{"compound": "clean CoSi2(111) with the surface stacking sequence Si/Co/Si", "system": "Cl atom (bonded to Mo, and to Si of the surface; one of 2 alike) of intact adsorbed MoOCl4, θ = 0.91 nm⁻²", "method": "r2SCAN ΔSCF on r2SCAN+rVV10 geometries", "remark": "not checked against measurements; partly dissociated, with a bond stretched by over 18%; at best metastable, as a reacted form is lower", "ΔBE(Cl 2p3/2) vs. Cl bonded to Mo in MoOCl4(g) (adsorbate-free surface work function Φ added) [eV]": -1.78, "Cl 2p3/2 BE shift, initial-state part (adsorbate-free surface WF added, reference: Cl bonded to Mo in gas-phase MoOCl4) [eV]": 0.44, "Cl 2p3/2 BE shift due to final-state effects, referenced to Cl bound to Mo in MoOCl4 vapor (WF of the adsorbate-free surface added to the BE) [eV]": -2.22}
{"compound": "solid Mn(C5H5)(C3H2F2)(CO)2 (C3H2F2 has SMILES C=C=C(F)F)", "system": "molecular crystal, space group P-1, Z = 2 in the primitive cell", "method": "r2SCAN-D4//rev-vdW-DF2", "remark": "the same calculation in rev-vdW-DF2 missed its lab check on differences between like compounds; melting and decomposition are ignored; this method overstates metal-organics' vapor pressures, on average over tenfold", "log10 vapour pressure (Pa) at 0 °C": 0.1, "log10 vapour pressure (Pa) at 25 °C": 1.4, "log10 vapour pressure (Pa) at 50 °C": 2.5, "log10 vapour pressure (Pa) at 100 °C": 4.3, "equilibrium sublimation temperature at p = 1 Torr [K]": 313}
{"compound": "alpha-gallium nitride", "system": "manganese–aluminum defect pair (MnGa–AlGa), charge +1, spin 3/2, about C1 symmetry, nucleus: Al with 4 N at 1.88 to 1.90 Å, part of the defect, 3.21 Å from the atom with the most spin", "method": "DD-PBE0 on HSE06 geometries", "remark": "the sign means little, as η is near 1", "²⁷Al nuclear quadrupole coupling constant (NQCC) [MHz]": -1.63}
{"compound": "HfZrO4", "space_group": "Pc", "system": "Sr on Hf's site next to a vacancy of O, polar orthorhombic phase, Hf and Zr in alternate (001) planes, charge -1, spin 1/2, on the O site with 2 Hf and 1 Zr at a mean 2.11 Å, about C1 symmetry, nucleus: Zr with 6 O at 2.03 to 2.24 Å, with the most spin", "method": "DD-PBE0 on HSE06 geometries", "remark": "the isotropic part lacks core polarization", "⁹¹Zr anisotropic hyperfine coupling constant b (A∥ = a + 2b) [MHz]": -14.9}
{"compound": "amorphous Ga2O3", "system": "Ga atom (bonded to 5 O; to 4 O without the defect; 3.64 Å from the defect) at an O vacancy (charge 0; the missing O was bonded to 3 Ga; nearest metals Ga at 1.4 Å, Ga at 1.7 Å, Ga at 2.3 Å, Ga at 3.3 Å and Ga at 3.4 Å)", "method": "DFT-r2SCAN", "remark": "not checked against measurements; a learned potential made the glass; includes a lasting rearrangement of the glass; with the core hole its sign may differ", "ΔEB(Ga 1s, initial state) with respect to the pristine-film Ga average [eV]": -0.04, "Ga 1s binding energy shift in the initial-state approximation, relative to the same atom without the defect [eV]": -0.18}
{"compound": "amorphous In-Zn-O with In:Zn = 1:3", "system": "Zn atom (neighbours O at 1.95, 1.98 and 2.02 Å; H at 1.76 Å; nearest metal Zn at 2.90 Å; 1.76 Å from the defect) at an O vacancy holding two H (charge +2; as one H on metal and a hydroxyl; the missing O was bonded to 4 Zn; nearest metals Zn at 1.9 Å, Zn at 1.9 Å, Zn at 2.1 Å, Zn at 3.2 Å and Zn at 3.4 Å)", "method": "HSE06 on r2SCAN geometries", "remark": "such values missed their lab check; a learned potential made the glass", "electric quadrupole interaction constant C_Q(⁶⁷Zn) [MHz]": 12.5, "asymmetry parameter of the nuclear quadrupole interaction": 0.69}
{"compound": "bare (111)-oriented copper surface", "system": "C atom (bonded to 3 H and C; one of 4 alike) of intact adsorbed (di-sec-butylamino)silane, θ = 1.14 nm⁻²", "method": "r2SCAN ΔSCF on r2SCAN+rVV10 geometries", "remark": "not checked against measurements; the hole is probably overscreened in this small cell", "core-level C 1s binding-energy shift (relative to C bonded to 3 H and C in gaseous SiH3(NsBu2), a mean over 4 such atoms, after adding the adsorbate-free surface's work function) [eV]": -0.34, "final-state (screening) part of the C 1s shift (relative to C bonded to 3 H and C in gaseous SiH3(NsBu2), a mean over 4 such atoms, after adding the adsorbate-free surface's work function) [eV]": -1.46}
{"compound": "CaO:Sr (rock salt, 2 Sr_Ca in 16 f.u.)", "system": "one quasi-random cell, stress-free, space group Fmmm", "method": "DD-PBE0 on r2SCAN+rVV10 geometries", "remark": "not checked against measurements", "computed band gap [eV]": 6.0}
{"compound": "ordered In0.25Al0.75P", "space_group": "P-43m", "system": "gadolinium at the indium position (GdIn), atomically ordered alloy, growth limit most favourable to defect formation, gadolinium and indium chemical potentials of -2.93 and 0 eV, respectively, measured from the elements", "method": "r2SCAN with HSE06 band edges", "remark": "the defect may not keep this charge in a larger cell; the guest's 4f shell is frozen; not checked against measurements", "formation energy in the +1 charge state with the Fermi level at the valence band maximum [eV]": 2.53, "formation energy in the -1 charge state with the Fermi level at the valence band maximum [eV]": 5.02}
{"compound": "antipolar orthorhombic (Pbca) ZrO2 with Ba on 6.25% of the cation sites and compensating vacancies on 3.12% of the O sites", "system": "clamped to the polar phase's (111) plane at -2% biaxial strain, in its own lowest orientation, one quasi-random Zr30Ba2O62 cell", "method": "DFT-PBEsol", "remark": "not checked against measurements", "energy difference from the polar Pca2_1 film, E − E_film(Pca2_1) [meV per formula unit]": -30.5}
{"compound": "surface reaction Al(CH3)2Cl* → Al(CH3)2* + Cl* over Al3Sc(111) (Al/Sc termination) at an acac coverage of 2.5 per nm²", "system": "2.03 nm² cell, acac: acetylacetonate", "method": "r2SCAN+rVV10//rev-vdW-DF2", "remark": "the same calculation in rev-vdW-DF2 missed its lab check on clean surfaces' barriers; the barrier may be too high, as the path starts above the reactants' lowest state", "forward activation barrier from the adsorbed reactant [eV]": 1.00, "apparent activation barrier, referenced to the gas-phase reactant [eV]": -0.25}
{"compound": "amorphous Ga-Zn-O with Ga:Zn = 1:1", "system": "O atom (bonded to 2 Ga and 1 Zn; 3.61 Å from the defect) at an O vacancy with one H 2.4 Å away (charge -1; as H on metal; the missing O was bonded to 1 Ga and 2 Zn; the metals nearest to the vacant site are Ga at 1.4 Å, Zn at 1.6 Å, Zn at 1.7 Å, Ga at 3.3 Å and Ga at 3.4 Å)", "method": "DFT-r2SCAN", "remark": "not checked against measurements; a learned potential made the glass; metals trap two of the electrons; without the cell's charged background, about 0.2 eV higher per unit of positive charge; with the core hole its sign may differ", "ΔEB(O 1s, initial state) with respect to the pristine-film O average [eV]": 0.09, "O 1s binding energy shift in the initial-state approximation, relative to the same atom without the defect [eV]": 0.01}